{"formula": "Cs2CuI2Br4", "sg": "I4/mmm", "xc": "r2SCAN+rVV10", "electron density of states mass [m_e]": 1.4, "effective density of conduction states at 300 K [per cm³]": 4.3e+19, "distance to the next conduction band of its spin [eV]": 0.00, "distance to the conduction bottom of the other spin [eV]": 0.02, "hole mass [m_e]": 1.1, "hole density of states mass [m_e]": 3.2}
{"formula": "C24H18Cl4N2O8", "sg": "P-1", "xc": "r2SCAN+rVV10", "electron density of states mass [m_e]": 17, "effective density of conduction states at 300 K [per cm³]": 1.7e+21, "distance to the next conduction band [eV]": 0.80, "hole mass [m_e]": 27, "hole density of states mass [m_e]": 14, "effective density of valence states at 300 K [per cm³]": 1.3e+21}
{"formula": "Tl3Mg2Br7", "sg": "Cmmm", "xc": "r2SCAN+rVV10", "electron density of states mass [m_e]": 0.47, "effective density of conduction states at 300 K [per cm³]": 8.2e+18, "distance to the next conduction band [eV]": 0.80, "hole mass [m_e]": 1.8, "hole density of states mass [m_e]": 5.8, "effective density of valence states at 300 K [per cm³]": 3.5e+20}
{"formula": "Mn4Nb2O9", "sg": "P-3c1", "xc": "r2SCAN+U", "electron density of states mass [m_e]": 1.8, "effective density of conduction states at 300 K [per cm³]": 5.9e+19, "distance to the next conduction band of its spin [eV]": 0.08, "hole mass [m_e]": 7.7, "hole density of states mass [m_e]": 11, "effective density of valence states at 300 K [per cm³]": 8.6e+20}